DFT results

DFT-r2SCAN run on ruthenium monosilicide [Pm-3m], under uniaxial compression along [111], all other stress components relaxed finished: E_strain at 0.8% compressive strain = 0.5 meV atom⁻¹, E_strain at 2% compressive strain = 3.4 meV atom⁻¹, E_strain at 4% compressive strain = 16.1 meV atom⁻¹, E_strain at 6% compressive strain = 43.1 meV atom⁻¹, E_strain at 8% compressive strain = 90.2 meV atom⁻¹, E_strain at 10% compressive strain = 164.1 meV atom⁻¹